Calculated properties

Q: What does RPBE ΔSCF on r2SCAN+rVV10 geometries give for a Cl atom (bonded to Ti; one of 2 alike) of intact adsorbed TiCl4 on Mo(110) with one threefold-site O atom per two top-layer Mo atoms (2×1 periodicity) (coverage 0.89 per nm²) (remark: not checked against measurements; partly dissociated, with a bond stretched by over 18%; at best metastable, as a reacted form is lower)?
A: The core-level Cl 2p3/2 binding-energy shift (relative to Cl bonded to Ti in gaseous TiCl4, after adding the adsorbate-free surface's work function) is -3.04 eV.

Task: estimate the HSE06 ΔSCF on r2SCAN+rVV10 geometries result for a Cl atom (bonded to Ta; Cl-Ta 2.26 Å; one of 2 alike) of intact adsorbed TaCl5 on non-crystalline Al2O3 carrying 7.2 fluorine atoms per nm² of surface (coverage 0.90 per nm²) (remark: not checked against measurements; one small patch, and a learned potential made the glass; the surface is metastable, as it has a lower form; a bond of the surface opens).
Answer: core-level Cl 2p3/2 binding-energy shift (relative to Cl bonded to Ta in gaseous TaCl5, 2.27 Å from its heavy neighbour) -0.62 eV